Computed values

Within r2SCAN+rVV10, Cs9GaO4 (space group I4/mcm) is found to have a quadrupole coupling size (O) of 3.22 MHz and a highest NQR line (O) of 0.962 MHz.
Nb₄TaHf (space group C2/m) was studied in r2SCAN, where its states at the Fermi level per eV per atom of its element (Hf 5d) equals 1.40, its states at the Fermi level per eV per atom of its element (Ta 5d) equals 1.22 and its states at the Fermi level per eV per atom of its element (Nb 4d) equals 1.36.
FeCu₆GeS₈ (space group F-43m) was studied in r2SCAN, where its plasma frequency equals 2.30 eV, its rms Fermi velocity equals 2.88 ×10⁵ m/s, its resistivity times mean free path equals 31.3 ×10⁻¹⁶ Ω m² and its spin polarisation of current equals 96 %.
Within r2SCAN, RhZr (space group Cmcm) is found to have a resistivity times mean free path along worst axis of 18.5 ×10⁻¹⁶ Ω m².
Within r2SCAN, W₂BaP₂ (space group I4/mmm) is found to have a field gradient Vzz (P) of -2.57 ×10²¹ V/m² and a field gradient's asymmetry (P) of 0.00.
PuRbSbO₆ (space group Imma) was studied in r2SCAN, where its nearest neighbours (Sb–O) equals 1.96 Å, its nearest neighbours (Pu–O) equals 2.03 Å and its nearest neighbours (Rb–O) equals 3.09 Å.
MnH₂Se₂O₈ (space group P2₁/c) was studied in r2SCAN+U, where its shear modulus equals 17.3 GPa, its Young's modulus equals 42.8 GPa, its Poisson ratio equals 0.23, its density equals 3.39 g/cm³, its hydrostatic bulk modulus equals 25.1 GPa and its universal anisotropy index equals 0.57.
Within r2SCAN, Nb3V8W (space group P3m1) is found to have a plasma frequency of 2.94 eV, a rms Fermi velocity of 2.89 ×10⁵ m/s, a resistivity times mean free path of 17.5 ×10⁻¹⁶ Ω m², a lowest plasma frequency of 2.09 eV, a highest plasma frequency of 3.28 eV and a resistivity times mean free path along best axis of 14.2 ×10⁻¹⁶ Ω m².
Within r2SCAN+rVV10, LaSb₂ (space group Cmce) is found to have a colour CIELAB (L*) of 69, a colour CIELAB (a*) of 5, a colour CIELAB (b*) of -2 and a colour CIELAB (C*) of 5.
InCuKCl₅ (space group C2/c) was studied in r2SCAN+rVV10, where its formation energy equals -1.46 eV/atom.
Tb2NiMnO6 (space group P21/c) was studied in r2SCAN+U, where its electron mass (along b) equals 1.9 m_e, its electron mass (normal to the ab plane) equals 2.0 m_e and its electron mass (along a) equals 3.9 m_e.
Within r2SCAN, KAgN₂O₆ (space group P2₁/c) is found to have an electron density of states mass of 2.4 m_e, an effective density of conduction states at 300 K of 9.5e+19 per cm³, a distance to the next conduction band of 0.00 eV, a hole mass of 12 m_e, a hole density of states mass of 9.5 m_e and an effective density of valence states at 300 K of 7.3e+20 per cm³.
Within r2SCAN+U, V₄Mn₃GdO₁₂ (space group R-3) is found to have a gap slope with pressure of -3.7 meV/GPa, a calculated gap slope with log volume of 0.80 eV, a calculated least direct gap slope with log volume of 0.68 eV, a log moment slope with log volume of 0.17 and a hydrostatic bulk modulus of 218 GPa.
Within HSE06, Cu₂YKAs₂ (space group P-3m1) is found to have a calculated band gap of 0.00 eV.
Ga₂InRh (space group Cmcm) was studied in r2SCAN, where its states at the Fermi level per eV per atom of its element (Rh 4d) equals 0.31, its states at the Fermi level per eV per atom of its element (In 5s) equals 0.072, its states at the Fermi level per eV per atom of its element (In 5p) equals 0.14, its states at the Fermi level per eV per atom of its element (Ga 4s) equals 0.034 and its states at the Fermi level per eV per atom of its element (Ga 4p) equals 0.26.
RhMn₂S₄ (space group P4₁22) was studied in r2SCAN, where its hole mass (in the ab plane) equals 4.8 m_e and its hole mass (along c) equals 9.9 m_e.